{"compound": "YC2 in contact with ZnTe(001)", "method": "r²SCAN", "interface energy [J/m²]": -0.58}
{"compound": "ZrO2/crystalline HfYC2 interface, interfacial oxygen 2 nm⁻²", "method": "r2SCAN with HSE06 band edges", "remark": "a learned potential made the glass; doubtful", "hole Schottky barrier [eV]": 4.399}
{"compound": "Dy in contact with GaP(001)", "method": "r2SCAN with HSE06 band edges", "remark": "this method failed a lab check: a barrier's change between two contacts on one III–V crystal; this method failed a lab check: a barrier's change between two nitrides or other such compounds on Si or Ge; 4f levels left out", "electron Schottky barrier [eV]": 1.04, "hole Schottky barrier [eV]": 1.19}
{"compound": "interface between V(110) and LiCl(001)", "method": "r2SCAN+rVV10 with HSE06 band edges", "electron Schottky barrier [eV]": 2.77}
{"compound": "Au(100)/HfN(100) stack", "method": "r2SCAN+rVV10", "interfacial work of separation [J/m²]": 2.61, "minimum interfacial distance [Å]": 2.74, "ΔΦ (Au relative to HfN) [eV]": 3.04}
{"compound": "YRh in contact with AlGaN2(0001)", "method": "r2SCAN with HSE06 band edges", "remark": "this method failed its lab check", "electron Schottky barrier [eV]": 1.37, "hole Schottky barrier [eV]": 2.82}
{"compound": "In0.3125Ga0.6875As/AlAs0.8125P0.1875 on GaAs(110)", "method": "HSE06 + spin-orbit coupling", "barrier height for electrons going from In0.3125Ga0.6875As to AlAs0.8125P0.1875 [eV]": 0.275, "barrier height for holes going from In0.3125Ga0.6875As to AlAs0.8125P0.1875 [eV]": 0.810, "calculated band gap of In0.3125Ga0.6875As [eV]": 0.901, "calculated band gap of AlAs0.8125P0.1875 [eV]": 1.986}
{"compound": "LaScO3 on top of GaN", "method": "r2SCAN with hybrid band edges", "remark": "a learned potential made the glass", "hole tunneling barrier [eV]": 0.62}
{"compound": "P63mc MoN(10-10) on P-42m AgIn5Se8(001)", "method": "r2SCAN+rVV10", "minimum interfacial distance [Å]": 2.24, "interfacial dipole [eV]": -0.95}
{"compound": "Fe(110) on C(0001) (graphite structure)", "method": "r2SCAN+rVV10", "separation between the metal and substrate slabs [Å]": 2.10}
{"compound": "Mo2N in contact with GaP(110)", "method": "r2SCAN with HSE06 band edges", "remark": "this method failed its lab check", "electron Schottky barrier [eV]": 1.15, "hole Schottky barrier [eV]": 1.09}
{"compound": "Fd-3m Si(110) on P-4m2 AlGaAs2(112) [zincblende (110)], fit 3", "method": "r2SCAN+rVV10 with HSE06 band edges", "remark": "not checked against measurements", "barrier height for holes going from Si to AlGaAs2 [eV]": 0.01, "barrier height for electrons going from AlGaAs2 to Si [eV]": -0.63}
{"compound": "PbSe(100)/CaCl2(010) junction", "method": "r2SCAN+rVV10 with HSE06 band edges", "barrier height for holes going from PbSe to CaCl2 [eV]": 3.77}
{"compound": "HfO2/crystalline Hf interface, interfacial oxygen 4.5 nm⁻²", "method": "r²SCAN", "remark": "a learned potential made the glass; this method failed its lab check", "effective metal work function [eV]": 3.502}
{"compound": "AlP/GaP on a (110) AlP substrate", "method": "HSE06 + spin-orbit coupling", "barrier height for electrons going from AlP to GaP [eV]": 0.573, "barrier height for holes going from AlP to GaP [eV]": -0.622, "calculated band gap of AlP [eV]": 2.250, "calculated band gap of GaP [eV]": 2.201, "experiment": "the interface of AlP with GaP (zincblende): valence band offset 0.55 eV (GaP's edge is the higher)"}
{"compound": "TiPt8 on 3C-SiC(001)", "method": "r²SCAN", "interface energy [J/m²]": 0.70}
{"compound": "cubic BN(110)/cubic C(110) stack", "method": "r2SCAN+rVV10", "interfacial work of separation [J/m²]": 7.77, "minimum distance across the interface [Å]": 1.52, "interfacial dipole [eV]": -0.79}
{"compound": "Sc2O2S(0001)/TeO3(0001) junction", "method": "r2SCAN+rVV10 with HSE06 band edges", "barrier height for holes going from Sc2O2S to TeO3 [eV]": 1.84, "barrier height for electrons going from TeO3 to Sc2O2S [eV]": 1.94}
{"compound": "R-3 MgPdF6(01-12) on Pbca HfO2(010)", "method": "r2SCAN+rVV10 with HSE06 band edges", "barrier height for holes going from MgPdF6 to HfO2 [eV]": -1.63, "barrier height for electrons going from HfO2 to MgPdF6 [eV]": -3.40}
{"compound": "SmRh(110)/MoO3(100) interface", "method": "r2SCAN+rVV10 with HSE06 band edges", "remark": "this method failed a lab check: a barrier's change between two metals on one substrate; 4f levels left out", "electron Schottky barrier [eV]": 0.19, "hole Schottky barrier [eV]": 3.02}
{"compound": "Ba2Nb5O9(001)/BiCuS2(001) stack", "method": "r2SCAN+rVV10", "remark": "this method failed a lab check: work of separation", "interfacial work of separation [J/m²]": 1.03}
{"compound": "ZrO2/PdSb interface", "method": "r²SCAN", "remark": "a learned potential made the glass; this method failed a lab check: effective work function on HfO₂", "effective metal work function [eV]": 4.828}
{"compound": "ZrN(100)/CaTe(100) interface", "method": "r2SCAN+rVV10 with HSE06 band edges", "remark": "this method failed a lab check: a barrier's change between two metals on one substrate", "electron Schottky barrier [eV]": 0.04, "hole Schottky barrier [eV]": 1.98}
{"compound": "AgGaS2(110)/Si(110) stack", "method": "r2SCAN+rVV10", "interfacial work of separation [J/m²]": 1.65, "minimum distance across the interface [Å]": 2.17, "interfacial dipole [eV]": -0.19}
{"compound": "P4/mmm NbRu(101) on Cmcm BaZnOS(110)", "method": "r2SCAN+rVV10", "remark": "this method failed a lab check: work of separation", "interfacial work of separation [J/m²]": 2.52}
{"compound": "Pbca HfO2(011) on P4/mmm TiAl(101)", "method": "r2SCAN+rVV10", "remark": "this method missed its lab check", "optical dielectric constant of the film along the surface normal": 4.80}
{"compound": "HfO2/largely disordered Ba interface, interfacial oxygen 4.5 nm⁻²", "method": "r2SCAN with HSE06 band edges", "remark": "a learned potential made the glass; doubtful", "hole Schottky barrier [eV]": 4.671}
{"compound": "Cu3Au(111) on Ti-ended Ti3SiC2(0001) (312 MAX structure)", "method": "r2SCAN+rVV10", "interfacial work of separation [J/m²]": 3.97, "min(W_sep, 2γ_metal) [J/m²]": 3.26, "Young–Dupré contact angle [°]": 0, "separation between the metal and substrate slabs [Å]": 2.14}
{"compound": "Fd-3m MgAl2O4(111) on C2/c Nb2O5(100)", "method": "r2SCAN+rVV10", "interfacial work of separation [J/m²]": 2.70, "minimum interfacial distance [Å]": 1.89, "interfacial dipole [eV]": -3.79}
{"compound": "hexagonal Si3N4(0001)/PbI2(0001) [4H polytype] junction", "method": "r2SCAN+rVV10 with HSE06 band edges", "barrier height for holes going from Si3N4 to PbI2 [eV]": 1.12}
{"compound": "MgS(100)/cubic HfO2(111) junction", "method": "r2SCAN+rVV10 with HSE06 band edges", "barrier height for holes going from MgS to HfO2 [eV]": 1.81, "barrier height for electrons going from HfO2 to MgS [eV]": 0.21}
{"compound": "interstitial H at the C49-TiSi2(010)/Si(001) interface", "system": "1.69 x 10^14 cm^-2", "method": "r²SCAN", "remark": "another sort of site lies lower; the contact is strongly strained; an idealized interface; this method failed its lab check", "segregation energy relative to bulk silicon [eV]": -1.54, "segregation energy E_seg referenced to C49-TiSi2 bulk (negative = favors interface) [eV]": -0.93, "transfer energy of the impurity from bulk Si to bulk C49-TiSi2 [eV]": -0.61}